Simulation summary

Calculations on one Cr atom on a free-standing 1H-MoS2 monolayer with an S tetravacancy, two adjacent sites vacant in both the top and bottom faces (at the highest point of the minimum-energy path through the sheet) with r2SCAN+rVV10 yield a deformation energy of the sheet of 2.63 eV. Calculations on isolated Bi atom on defective free-standing ML 1H-WSe2 (one V_Se, upper Se sublayer) (at the highest point of the minimum-energy path through the sheet) with r2SCAN+rVV10 yield a deformation energy of the sheet of 6.95 eV.